With DFT (LDA), we obtain for InGaPAs (space group P3m1) an E_form of -0.3 eV/atom.
With MACE-MPA-0 (machine-learned potential), we obtain for LaIrSiP (space group P4/nmm) an E_form of -1.2 eV/atom.
Calculations on Ti6Zn2C (space group P4/mmm) with DFT (LDA) (remark: doubtful: it includes the strain energy of another functional's geometry) yield an E_form of -0.3 eV/atom.
With N12, we obtain for K3TaSeTe3 (space group R3m) (remark: doubtful: it includes the strain energy of another functional's geometry) an E_form of -0.7 eV/atom.
With DFT (LDA), we obtain for CsGaTe2 (space group C2) (remark: doubtful: it includes the strain energy of another functional's geometry) an E_form of -0.7 eV/atom.
Calculations on ordered GeS0.8Te0.2 (space group R-3m) with DFT-HSE06 yield an E_form of -0.1 eV/atom.
Calculations on Rb2ZrClBr5 (space group I4mm) with DFT-PBEsol yield an E_form of -1.8 eV/atom.
Calculations on Ti6SiAs (space group Pm-3) with DFT-HSE06 yield an E_form of -0.5 eV/atom.
With OFR2, we obtain for TaV3CN (space group Cm) (remark: doubtful: it includes the strain energy of another functional's geometry) an E_form of -0.8 eV/atom.
Calculations on KMgSb (space group P4/nmm) with DFT (LDA) yield an E_form of -0.6 eV/atom.
Calculations on TiSnPtS6 (space group R3) with DFT-r2SCAN (remark: doubtful: it includes the strain energy of another functional's geometry) yield an E_form of -0.8 eV/atom.
Calculations on Ba2Al3GaO8 (space group P1) with DFT-HSE06 yield an E_form of -3.0 eV/atom.
Calculations on RbKLi2Se2 (space group P4mm) with PBEsol+D3(BJ) yield an E_form of -1.4 eV/atom.
Calculations on Au2CuPd2Sn (space group R3m) with DFT-HSE06 yield an E_form of -0.2 eV/atom.
With DFT-HSE06, we obtain for Sr3Lu2O5Te (space group P4/mmm) an E_form of -3.0 eV/atom.
Calculations on Hf3TiCN2 (space group I4mm) with DFT-HSE06 yield an E_form of -1.3 eV/atom.
With PET-OMat-S (machine-learned potential), we obtain for La4Pt2SiGe5 (space group Fmm2) an E_form of -0.9 eV/atom.
With rev-vdW-DF2, we obtain for K2SnSeTe (space group P21/m) (remark: doubtful: it includes the strain energy of another functional's geometry) an E_form of -0.8 eV/atom.
With DFT-HSE06, we obtain for Hg3Cu (space group I4/mmm) an E_form of 0.2 eV/atom.
Calculations on ZrGe2S5Te (space group Cm) with DFT (LDA) yield an E_form of -0.6 eV/atom.
With rVV10, we obtain for orthorhombic PbO an E_form of -1.2 eV/atom. Experiment gives it a formation enthalpy of -52.07 kcal/mol (yellow, orthorhombic, 298 K).
With MS0, we obtain for CaAg2Se2 (space group I4/mmm) an E_form of -0.8 eV/atom.
Calculations on Mo4Se3 (space group R-3m) with optB86b-vdW (remark: doubtful: it includes the strain energy of another functional's geometry) yield an E_form of 0.1 eV/atom.
Calculations on MoNiGe (space group Imma) with SOGGA yield an E_form of -0.3 eV/atom.